Simulation summary

[GGA-PBE] ordered Cs₀.₇₅Rb₀.₂₅Cl (I4/mmm): energy relative to the Cmmm order with 33% unlike pairs = 1.274 meV/atom